First-principles data

compound & symmetry & method & mean Cl-site bond distance (CN = 6) [angstrom] \\
\hline
Ba2Sr2AsSbCl2 & P2/m & HSE & 3.421 \\